Hf4ZrC4 [I4/m], P(C) defect, 1 of 16 replaced; r2SCAN; average DOS within approximately ±0.4 eV of the Fermi level 0.282 states/eV per atom
CaY2Ag6 [P6/mmm], neutral Y vacancy, 27-atom cell; PBEsol; average DOS within approximately ±0.4 eV of the Fermi level 0.540 states/eV per atom
V5Ga3 [I-4m2]; r²SCAN+D3(BJ); average DOS within approximately ±0.4 eV of the Fermi level 0.648 states/eV per atom
Ta4WCr [P4/mmm]; HSEsol; average DOS within approximately ±0.4 eV of the Fermi level 0.851 states/eV per atom
Sn6Ge5Si [P3m1]; BEEF-vdW; average DOS within approximately ±0.4 eV of the Fermi level 0.166 states/eV per atom
Pd5AuAs [P4/mmm], V(Au)× defect, 28 atoms per supercell; vdW-DF-cx; average DOS within approximately ±0.4 eV of the Fermi level 0.635 states/eV per atom
PdNiGa [P4/nmm], Fe substituting for Pd, 1 in 8; HSE12; average DOS within approximately ±0.4 eV of the Fermi level 0.238 states/eV per atom; spin polarization around the Fermi energy -21.98 %; M_tot per cell 6.075 μ_B; maximum local spin moment 3.549 μ_B
Ba2Ag6As5 [I4/mmm], neutral As vacancy (site 1 of 3), 26-atom cell; PBEsol; average DOS within approximately ±0.4 eV of the Fermi level 0.308 states/eV per atom
Fe7Ni [R-3m], neutral Fe vacancy (site 4 of 4), 32-atom cell; PBEsol; average DOS within approximately ±0.4 eV of the Fermi level 1.090 states/eV per atom; spin polarization around the Fermi energy -13.20 %; M_tot per cell 67.57 μ_B; maximum local spin moment 2.662 μ_B
EuHgSnS4 [Ama2], Sn(Hg)× defect, 28 atoms per supercell; HSE06; average DOS within approximately ±0.4 eV of the Fermi level 0.030 states/eV per atom; spin polarization around the Fermi energy 82.92 %; M_tot per cell 28 μ_B; maximum local spin moment 6.920 μ_B
TaWV2S8 [Pmm2]; r²SCAN+rVV10; average DOS within approximately ±0.4 eV of the Fermi level 0.271 states/eV per atom; spin polarization around the Fermi energy -27.10 %; maximum local spin moment 1.360 μ_B
Mg2PtSn [P4/mmm], Cu(Pt) defect, 1 of 8 replaced; PBEsol; average DOS within approximately ±0.4 eV of the Fermi level 0.355 states/eV per atom
Mg4IrPtAl2 [P-6m2], Zn(Pt) defect, 1 of 4 replaced; r2SCAN (remark: doubtful); average DOS within approximately ±0.4 eV of the Fermi level 0.323 states/eV per atom
1T-hafnium ditelluride [P-3m1], K(Hf) defect, 1 of 9 replaced; PBEsol; average DOS within approximately ±0.4 eV of the Fermi level 0.366 states/eV per atom
Sc5ZrIn4 [P4/mmm], neutral In-on-Zr antisite, 40-atom cell; r²SCAN+D3(BJ); average DOS within approximately ±0.4 eV of the Fermi level 0.808 states/eV per atom
La2Rh3Hg [R-3m]; LDA; average DOS within approximately ±0.4 eV of the Fermi level 0.660 states/eV per atom
tin ditelluride [C2/m]; r²SCAN+rVV10; average DOS within approximately ±0.4 eV of the Fermi level 0.502 states/eV per atom
ordered Sr0.5Ca0.5ZnSi [P-3m1], Si(i)× defect, 24 atoms per supercell; PBEsol; average DOS within approximately ±0.4 eV of the Fermi level 0.361 states/eV per atom
V3RuRh4 [Amm2], neutral Ru vacancy, 32-atom cell; v2-sregTM; average DOS within approximately ±0.4 eV of the Fermi level 1.000 states/eV per atom; spin polarization around the Fermi energy 3.69 %; M_tot per cell 4.197 μ_B; maximum local spin moment 0.591 μ_B
Zr5NbC6 [C2/m], B(i)× defect, 36 atoms per supercell; r2SCAN; average DOS within approximately ±0.4 eV of the Fermi level 0.210 states/eV per atom
TaRuSi [P2_1/m]; PBEsol; average DOS within approximately ±0.4 eV of the Fermi level 0.628 states/eV per atom; Hill-averaged shear modulus GH 100.6 GPa; Young's modulus (Voigt–Reuss–Hill average) 266.8 GPa; Poisson's ratio νH in the Hill approximation 0.327; polycrystalline longitudinal elastic wave velocity vl 5.733 km s⁻¹; aggregate shear-wave velocity VS 2.909 km s⁻¹
Pt3TeSSe4 [P3m1]; HSE06+D3(BJ) (remark: doubtful: it relaxed to a cell whose proportions differ from the given one's by over 8%); average DOS within approximately ±0.4 eV of the Fermi level 0.210 states/eV per atom
InB5P3As3 [Cm], Si(As) defect (next to 3 B and 1 In), 1 of 9 replaced; PBEsol; average DOS within approximately ±0.4 eV of the Fermi level 0.066 states/eV per atom
BaMgAgGe2 [I-4m2], Zn(Ge) defect, 1 of 18 replaced; HSE12s; average DOS within approximately ±0.4 eV of the Fermi level 0.246 states/eV per atom